* MnFe3Co(010) slab (Imm2, #44), d_slab = 7.0 Å: DFT-PBEsol (remark: doubtful) magnetic moment 1.4 Bohr magnetons per atom